DFT results

Task: estimate the vdW-DF3-opt2 result for Bi4S4I3Cl in P3m1 (remark: doubtful: it includes the strain energy of another functional's geometry).
Answer: excess enthalpy over a mechanical mixture of P3m1 BiSCl and P3m1 BiSI 4.290 meV/atom